the dissociation of adsorbed Al(CH3CH(CH2)CH3)2(CH2CHCH2) into adsorbed Al(CH3CH(CH2)CH3)(CH2CHCH2) and adsorbed CH3CH(CH2)CH3 on Al-terminated NiAl(100) was studied in rev-vdW-DF2 (remark: this method puts whole depositions too far uphill), where its reaction energy with each species adsorbed separately equals -0.60 eV.